Computed values

| Compound | Functional | Remark | Ru-C bond length in the transition state (breaking bond) [Å] | ν‡ (magnitude of the imaginary frequency, fixed slab) [cm⁻¹] | Transition-state net Bader charge of the adsorbate [e] | ZPE(TS) − ZPE(reactant state) [eV] |
|---|---|---|---|---|---|---|
| dissociation of adsorbed RuCl2(CO)2 into adsorbed RuCl2(CO) and adsorbed CO on the Ru/Si-terminated (110) surface of CsCl-type RuSi | rev-vdW-DF2 | further bonds break past the saddle | 2.99 | 40 | -1.35 | -0.02 |